First-principles data

According to B2GP-PLYP-D3(BJ)//ωB97X-D3(BJ), gaseous MnCp(CO)2(N2)⁺ (doublet, cation of: dicarbonyl(cyclopentadienyl)(dinitrogen)manganese) has an electronic energy of the S = 3/2 state relative to the S = 1/2 state of 0.67 eV and an electronic spin-state splitting E(S=5/2) − E(S=1/2) of 0.71 eV.